According to DFT (PBEsol), a (100)-oriented tetragonal NpPd₂Ge₂ surface (space group I4/mmm, #139) (6.2 Å film) (remark: doubtful: the result may have an error that comes from the set-up or the analysis) has a maximum local spin moment of 3.888 μ_B.